* (010)-oriented NiPtW surface (Imm2), 5.6 Å thick film: GGA-PBEsol surface energy 3.38 J/m2
* (110)-oriented antifluorite lithium selenide surface (Fm3̄m), 4.3 Å thick film: GGA-PBE surface energy 0.40 J/m2
* (112̄0)-oriented AlAs₃GaIn surface (P3m1), 6.2 Å thick film: GGA-PBEsol surface energy 0.68 J/m2
* (112̄0)-oriented MoRu surface (P6̄m2), 8.3 Å thick film: SevenNet-l3i5 (machine-learned potential) surface energy 2.64 J/m2
* anhydrite (calcium sulfate) (Cmcm), (001) slab, 7.0 Å thick film: GGA-PBEsol surface energy 0.35 J/m2
* (010)-oriented Al₂BIn₂P₅ surface (Cm), 3.8 Å thick film: GGA-PBE surface energy 0.49 J/m2
* β-tin Si (I41/amd), (001) surface, 4.6 Å film: PET-OMAD-S (machine-learned potential) surface energy 0.96 J/m2 [experiment: Si (Fd-3m): surface energy 1.24 J/m²]
* (112̄0)-oriented wurtzite indium arsenide surface (P6₃mc), 10.7 Å thick film: PBEsol+D3(BJ) (remark: doubtful: it includes the strain energy of another functional's geometry) surface energy 0.72 J/m2 [experiment: InAs (F-43m): surface energy 0.43 J/m² (single crystal, (110) face, indentation)]
* K4ZnCSe (R3m), (11-20) surface, 11.1 Å film: GGA-PBE surface energy 0.24 J/m2
* (112̄0)-oriented AgCoSi₄ surface (R3̄m), 3.8 Å thick film: SevenNet-0 (machine-learned potential) surface energy 0.79 J/m2
* (112̄0)-oriented BInP₂ surface (R3m), 5.4 Å thick film: LDA surface energy 0.31 J/m2
* (100)-oriented CMoW surface (I4̄m2), 8.6 Å thick film: r²SCAN (remark: doubtful: it includes the strain energy of another functional's geometry) surface energy 2.31 J/m2
* (010)-oriented AlIn₂N₃ surface (Imm2), 20.3 Å thick film: GGA-PBEsol surface energy 1.66 J/m2
* (010)-oriented ClNOs₂P₂ surface (Pc), 5.6 Å thick film: LDA surface energy 0.62 J/m2
* InAlO3 (R3c), (11-20) surface, 5.2 Å film: GGA-PBEsol surface energy 1.31 J/m2
* (112̄0)-oriented MgO₂Zn surface (R3̄m), 8.9 Å thick film: MACE-MPA-0 (machine-learned potential) surface energy 1.67 J/m2
* (101̄0)-oriented hexagonal close-packed ruthenium surface, 7.0 Å thick film: PET-OMAD-S (machine-learned potential) surface energy 3.18 J/m2
* InSe (indium monoselenide) (Pnnm), (010) slab, 5.5 Å thick film: GGA-PBEsol surface energy 0.43 J/m2
* (001)-oriented CrSi₆Ta₂ surface (C222), 19.4 Å thick film: MACE-MPA-0 (machine-learned potential) surface energy 1.93 J/m2
* (001)-oriented AgAu₂Sn surface (Cmcm), 4.9 Å thick film: r2SCAN+D3(BJ) (remark: doubtful: it includes the strain energy of another functional's geometry) surface energy 0.87 J/m2
* TiSi (titanium monosilicide) (Cmmm), (010) slab, 6.2 Å thick film: PET-OMat-S (machine-learned potential) surface energy 1.02 J/m2
* (100)-oriented InNi₂Ti₂ surface (P4₂/mnm), 13.7 Å thick film: GGA-PBEsol surface energy 2.17 J/m2
* (001)-oriented Ge₂Si₄W₃ surface (C2/m), 4.5 Å thick film: rSCAN (remark: doubtful: it includes the strain energy of another functional's geometry) surface energy 2.12 J/m2
* (100)-oriented MoPt2-type Ni₂V surface, 5.0 Å thick film: GGA-PBEsol surface energy 3.06 J/m2